First-principles data

r²SCAN predicts that a neutral N vacancy defect (next to 1 Y and 5 Zr) in YZr3N4 (space group No. 65) (cell size N_atoms = 32) has a density of states within about 0.4 eV of the Fermi energy of 0.280 states/eV per atom.

LDA+U gives TiBrCl (space group No. 8) a theoretical band gap E_g of 0.60 eV.

r2SCAN-L gives Zn replacing Fe (site 3 of 4) in Fe7Co5Pd2 (space group No. 123) (14.3% Zn substitution) a density of states within about 0.4 eV of the Fermi energy of 0.627 states/eV per atom, a spin polarization near the Fermi level of -57.93 %, a total spin moment per cell of 25.76 μB and a highest spin moment of any atom of 2.935 μB.

LDA predicts that BaSi2 (barium disilicide) (space group No. 12) (remark: doubtful: the average over energy may be far from the value at the Fermi level itself, and can even change the other way) has a density of states within about 0.4 eV of the Fermi energy of 0.423 states/eV per atom.

LDA gives Ag2RhI6 (space group No. 148) (remark: doubtful: it includes the strain energy of another functional's geometry) a formation enthalpy of -0.52 eV/atom.

r²SCAN predicts that the (001) surface of Cs2PuO2Cl4 (space group C2/m) (5.9 Å film) has a highest spin moment of any atom of 2.253 μB.

r²SCAN gives the (100) surface of HfNbAu (space group P4/nmm) (3.4 Å film) a surface energy σ of 2.11 J m-2.

TPSS gives an ultrathin sheet of WMoTeS2Se an alloy formation energy referenced to the corresponding WMoS3Se and WMoTe3Se sheets of 27.75 meV per atom.